1. triclinic Cu₄CoI₅ (P1): DFT (r2SCAN) computed least direct gap 1.07 eV